α-In₂Se₃-type monolayer Ga₂SSe₂ (S-Ga-Se-Ga-Se, bottom to top), coherent reversal at constant lattice from tetrahedral-bottom, octahedral-top, s = all-atom path length, polar form with tetrahedral site at bottom; r²SCAN+rVV10 (remark: not checked against measurements); height of the central anion above the average metal height at s = 0.34 Å 0.35 Å; height of the central anion above the average metal height at s = 0.67 Å 0.31 Å; height of the central anion above the average metal height at s = 1 Å 0.25 Å; height of the central anion above the average metal height at s = 1.33 Å 0.19 Å; height of the central anion above the average metal height at s = 1.65 Å 0.12 Å; height of the central anion above the average metal height at s = 1.97 Å 0.04 Å